| Formula | Space group | Case | Functional | Result |
|---|---|---|---|---|
| ZrTiFeAl₃ | R3m, No. 160 | - | PBEsol+DMFT | largest long-lived d-shell local moment in the paramagnetic state 0.941 μB; max. instantaneous d moment 1.950 μB; m*/m_band 1.509 |
| PtNiAl2 | Fm-3m | - | PBEsol+DMFT | largest long-lived d-shell local moment in the paramagnetic state 0.052 μB; max. instantaneous d moment 0.924 μB; m*/m_band 1.127 |
| Zr₂MnFeRu₄ | I4/mmm, No. 139 | - | PBEsol+DMFT | largest long-lived d-shell local moment in the paramagnetic state 3.566 μB; max. instantaneous d moment 3.744 μB |
| CrSi | P213 | - | PBEsol+DMFT | largest long-lived d-shell local moment in the paramagnetic state 0.585 μB; max. instantaneous d moment 2.020 μB; m*/m_band 1.573 |
| MnCo₃ | Pm3̄m, No. 221 | - | PBEsol+DMFT | largest long-lived d-shell local moment in the paramagnetic state 3.004 μB; max. instantaneous d moment 3.341 μB |
| BaTiRuAs₂ | I4̄m2, No. 119 | - | PBEsol+DMFT | largest long-lived d-shell local moment in the paramagnetic state 0.199 μB; max. instantaneous d moment 1.588 μB; m*/m_band 1.205 |
| Ti₂HfGa₅ | I4mm, No. 107 | - | PBEsol+DMFT | largest long-lived d-shell local moment in the paramagnetic state 0.178 μB; max. instantaneous d moment 1.644 μB; m*/m_band 1.138 |
| V2RhC | P63/mmc | - | PBEsol+DMFT | largest long-lived d-shell local moment in the paramagnetic state 0.139 μB; max. instantaneous d moment 1.770 μB; m*/m_band 1.190 |
| MoSSe | P2₁/m, No. 11 | - | PBEsol+DMFT | largest long-lived d-shell local moment in the paramagnetic state 0.000 μB; max. instantaneous d moment 1.721 μB; m*/m_band 1.057 |
| MoV₂S₆ | R3̄, No. 148 | uniaxial strain ∥ [112̄0]: +2.4% | PBEsol+DMFT | largest long-lived d-shell local moment in the paramagnetic state 0.410 μB; max. instantaneous d moment 1.858 μB; m*/m_band 1.336 |
| theta-manganese mononitride | I4/mmm, No. 139 | uniaxial strain ∥ [110]: +3% | PBEsol+DMFT | largest long-lived d-shell local moment in the paramagnetic state 3.736 μB; max. instantaneous d moment 3.906 μB |
| ScHfTi2O4 | P2/m | on the lattice of ScHfTi2N4 | PBEsol+DMFT | largest long-lived d-shell local moment in the paramagnetic state 0.449 μB; max. instantaneous d moment 1.607 μB; m*/m_band 1.418 |